Calculated properties

We ran rev-vdW-DF2 on Sb_Ni in NiAl(100) (Al-terminated, site depth 4.3 Å) and found that its height of Sb above the clean surface's top atoms is -4.04 Å, its displacement of Sb from the lattice site is 0.27 Å, its distance from Sb to the nearest Ni is 2.57 Å, its distance from Sb to the nearest Al is 2.75 Å, its Bader charge of Sb is -1.11 e and its largest displacement of a host atom is 0.54 Å.
When Sb in place of one Ti atom 4.5 Å below the Si-terminated C49-TiSi2(021) surface (axes a < c < b) is calculated with rev-vdW-DF2 (remark: the real surface would probably be partly covered by its own adatoms; metastable, as a structure with a displaced host atom lies over 1 eV lower), the height of Sb above the clean surface's top atoms is -3.71 Å, the displacement of Sb from the lattice site is 0.77 Å, the distance from Sb to the nearest Si is 2.60 Å, the distance from Sb to the nearest Ti is 3.10 Å, the Bader charge of Sb is 0.11 e and the largest displacement of a host atom is 0.88 Å.